Calculated properties

Within DFT (r2SCAN), TiGeO4 [No. 82] (on the lattice of SiGeO4) is found to have a median of the optical transition energies of 8.233 eV. Hf2PbSrO6 [No. 44] (+0.75% biaxial strain in the (100) plane) was studied in DFT (r2SCAN), where its median of the optical transition energies equals 7.504 eV, its strain energy per atom equals 1.510 meV/atom and its direction-averaged in-plane stress σip (positive for tension) equals 2.549 GPa.